First-principles data

Formula & Space group & Functional & Remark & ΔH_mix from the I41/amd end members Sn and Ge [meV/atom] \\
\hline
tetragonal ordered Sn0.125Ge0.875 & I-42m & HISS & doubtful: the cell and its end members may not have kept one structure & 19.86 \\